Crystal  Space group  Method  Result  expt.
orthorhombic sodium trioxovanadate(V)  Cmcm, no. 63  r2SCAN+U+rVV10  formation energy -2.3 eV/atom  NaVO3 (C2/c): formation enthalpy -1147.7 kJ/mol (298 K)
strontium dicarbide-II  C2/c, no. 15  DFT-HSE06  computed band gap 3.5 eV  -